Simulation summary

Within r2SCAN+D3(BJ)-ATM, cubic Fr$_{3}$CsAt$_{4}$ (space group Im-3m, no. 229) is found to have a conduction-band effective mass of 0.22 mₑ. Within BLYP, tetragonal Ga$_{2}$AlP$_{2}$As (space group I-4m2, no. 119) is found to have a conduction-band effective mass of 0.13 mₑ.